Computed values

Formula & Case & Theory & Remark & Isotropic ⁷⁵As hyperfine coupling a [MHz] & Axial ⁷⁵As hyperfine coupling b (A∥ = a + 2b) [MHz] \\
\hline
cubic gallium monoarsenide & nearest-neighbor Ga$_{As}$–Ga$_{As}$ pair, charge -1, spin 1/2, about C1 symmetry, nucleus: As with 4 Ga at 2.44 to 2.47 Å, 3.93 Å from the atom with the most spin & HSE & sensitive to the k-mesh; the isotropic part lacks core polarization; in a test radical the isotropic part was over 25% off the all-electron value & 55.3 & 27.5 \\